Simulation summary

Task: estimate the ωB97M-V//r2SCAN+rVV10 result for the reaction Al-O-H* + Hf(NMe2)4 → Al-O-Hf(NMe2)3* + HNMe2 (next cycle's ligand exchange; following O-H* + AlMe3 → O-AlMe2* + CH4 and then O-AlMe2* + H2O → O-AlMe(OH)* + CH4 and then O-AlMe(OH)* + H2O → O-Al(OH)2* + CH4; the grafted Al is bonded to one O and one OH of the surface) on hydroxylated α-cristobalite SiO₂(101) with 4.9 single silanols per nm² (lateral cell area of 1.63 nm²) (remark: not checked against measurements).
Answer: precursor-state adsorption energy before reaction (negative = bound) -2.15 eV and best-site reaction energy including product desorption, from separated reactants to separated products (best of the sites found) -1.72 eV

Task: estimate the rev-vdW-DF2//r2SCAN+rVV10 result for the reaction H2O(g) → OH* + H* (dissociative adsorption) at two neighbouring rebonded atoms at a step's foot (bare Si and bare Si) on clean Si(001)-2x1, rebonded SB-stepped (lateral cell area of 4.73 nm²) (remark: not checked against measurements; the steps were kept buckled, though a level form with spins is lower in some methods).
Answer: precursor-state adsorption energy before reaction (negative = bound) -0.80 eV